Computed values

Within r²SCAN, diniobium carbide (Nb2C) [P-3m1] is found to have a density of states within about 0.4 eV of the Fermi level of 0.403 states/eV per atom and a highest zone-centre vibration of the computed cell of 636.7 cm⁻¹.